- rock salt LiCl (Fm-3m), uniaxially strained by +1% along [111]: BLYP strain energy 0.237 meV/atom, σ (uniaxial, tension positive) 0.567 GPa